Calculated properties

crystal & space group & theory & g(E$_F$) [per eV per atom] \\
\hline
Ba-Mg-Al compound Ba$_2$Mg$_{15}$Al$_2$ & R$\bar{3}$m & r²SCAN & 0.32 \\
YbCu3Fe4O12 & Im-3 & r2SCAN+U & 0.25 \\
lanthanum zinc germanide (La$_4$Zn$_7$Ge$_6$) & C2/m & r²SCAN & 0.35 \\
In-Sn-Bi compound InSn$_2$Bi & Pmmn & r2SCAN+rVV10 & 0.45 \\
Rh-Pt-Zn compound Rh$_2$Pt$_8$Zn & C2/m & r²SCAN & 1.25 \\
ordered BaGa$_2$Sn$_{0.5}$Ge$_{1.5}$ & P$\bar{4}$m2 & r²SCAN & 0.32 \\
tungsten nickel phosphide (W$_3$NiP$_4$) & Pm & r²SCAN & 0.59 \\
Ir2CuInB & P4/mmm & r²SCAN & 0.18 \\